{"compound": "In-Ga-Zn oxide (amorphous, 3:1:2 metal atomic ratio)", "system": "O atom (bonded to 3 In and 1 Zn; 3.06 Å from the defect) at an O vacancy (charge +2; the missing O was bonded to 3 In and 1 Ga; nearest metals Ga at 2.2 Å, In at 2.3 Å, In at 2.4 Å, In at 2.5 Å and Zn at 3.2 Å)", "method": "r2SCAN", "remark": "such values missed their lab check; a learned potential made the glass", "¹⁷O quadrupole coupling constant (C_Q) [MHz]": 3.49, "electric field gradient asymmetry parameter": 0.16}
{"compound": "amorphous InGaZnO₄ with a low mass density of 4.75 g cm⁻³", "system": "O atom (bonded to 2 In and 1 Zn at 1.95 to 2.09 Å), defect-free, quenched sample 4", "method": "r²SCAN with semicore states", "remark": "such values missed their lab check; a learned potential made the glass", "¹⁷O quadrupole coupling constant (C_Q) [MHz]": 5.46}
{"compound": "amorphous ternary oxide containing indium and gallium in a mole ratio of 1 to 1", "system": "O atom (bonded to 3 In at 2.04 to 2.18 Å), defect-free, quenched sample 2", "method": "HSE06 on r²SCAN geometries", "remark": "such values missed their lab check; a learned potential made the glass; the sign means little, as η is near 1", "¹⁷O quadrupole coupling constant (C_Q) [MHz]": 5.66}
{"compound": "In-Ga-Zn oxide (amorphous, 1:3:6 metal atomic ratio)", "system": "O atom (bonded to 1 In, 1 Ga and 1 Zn at 1.82 to 2.16 Å), defect-free, quenched sample 1", "method": "HSE06 on r²SCAN geometries", "remark": "such values missed their lab check; a learned potential made the glass", "¹⁷O quadrupole coupling constant (C_Q) [MHz]": 4.40}
{"compound": "amorphous Ga2O3", "system": "O atom (bonded to 3 Ga; 3.01 Å from the defect) at an O vacancy (charge +2; the missing O was bonded to 3 Ga; nearest metals Ga at 2.4 Å, Ga at 2.5 Å, Ga at 2.6 Å, Ga at 3.5 Å and Ga at 3.5 Å)", "method": "r2SCAN", "remark": "such values missed their lab check; a learned potential made the glass; includes a lasting rearrangement of the glass", "¹⁷O quadrupole coupling constant (C_Q) [MHz]": 5.16, "electric field gradient asymmetry parameter": 0.30}
{"compound": "amorphous In-Zn oxide (In:Zn = 5:1)", "system": "O atom (bonded to 3 In and 1 Zn at 1.92 to 2.31 Å), defect-free, quenched sample 2", "method": "r2SCAN", "remark": "such values missed their lab check; a learned potential made the glass", "¹⁷O quadrupole coupling constant (C_Q) [MHz]": -2.41, "electric field gradient asymmetry parameter": 0.82}
{"compound": "In-Ga-Zn oxide (amorphous, 2:2:1 metal atomic ratio)", "system": "O atom (bonded to 4 In at 2.13 to 2.34 Å), defect-free, quenched sample 7", "method": "HSE06 on r²SCAN geometries", "remark": "such values missed their lab check; a learned potential made the glass", "¹⁷O quadrupole coupling constant (C_Q) [MHz]": -2.82}
{"compound": "amorphous In-Ga-Zn oxide (In:Ga:Zn = 1:1:2)", "system": "O atom (bonded to 2 In and 2 Zn at 1.88 to 2.41 Å), defect-free, quenched sample 5", "method": "LAK on r²SCAN geometries", "remark": "such values missed their lab check; a learned potential made the glass", "¹⁷O quadrupole coupling constant (C_Q) [MHz]": -2.21}
{"compound": "amorphous ternary oxide containing indium and zinc in a mole ratio of 1 to 1", "system": "O atom (bonded to 1 In and 2 Zn; 2.26 Å from the defect) at an O vacancy holding two H (charge +2; as one H on metal and a hydroxyl; the missing O was bonded to 4 In; nearest metals In at 1.9 Å, In at 2.2 Å, In at 2.3 Å, In at 2.3 Å and Zn at 3.5 Å)", "method": "HSE06 on r²SCAN geometries", "remark": "such values missed their lab check; a learned potential made the glass", "¹⁷O quadrupole coupling constant (C_Q) [MHz]": 4.06}
{"compound": "In-Ga-Zn oxide (amorphous, 1:3:2 metal atomic ratio)", "system": "O atom (of a hydroxyl; neighbours Zn at 1.99 Å (which has 4 O), Ga at 2.10 Å (5 O); H at 0.981 Å; 0.98 Å from the defect) at interstitial H (charge -1; as a hydroxyl; nearest metals Zn at 2.3 Å, Ga at 2.4 Å, Ga at 2.4 Å, In at 2.8 Å and In at 3.2 Å)", "method": "LAK on r²SCAN geometries", "remark": "such values missed their lab check; a learned potential made the glass; metals trap two of the electrons, and in HSE06 such forms are almost never as stable as charge +1; includes a lasting rearrangement of the glass", "¹⁷O quadrupole coupling constant (C_Q) [MHz]": -5.39, "electric field gradient asymmetry parameter": 0.67}
{"compound": "amorphous ternary oxide containing indium and zinc in a mole ratio of 2 to 1", "system": "O atom (bonded to 3 In; 3.17 Å from the defect) at an O vacancy (charge 0; the missing O was bonded to 3 In; nearest metals In at 1.6 Å, In at 2.0 Å, In at 2.3 Å, In at 3.6 Å and In at 3.6 Å)", "method": "r2SCAN", "remark": "such values missed their lab check; a learned potential made the glass; it may ionize in a larger cell", "¹⁷O quadrupole coupling constant (C_Q) [MHz]": -3.76, "electric field gradient asymmetry parameter": 0.69}
{"compound": "In-Ga-Zn oxide (amorphous, 5:1:6 metal atomic ratio)", "system": "O atom (bonded to 2 In and 2 Zn at 1.99 to 2.22 Å), defect-free, quenched sample 4", "method": "LAK on r²SCAN geometries", "remark": "such values missed their lab check; a learned potential made the glass", "¹⁷O quadrupole coupling constant (C_Q) [MHz]": 1.33}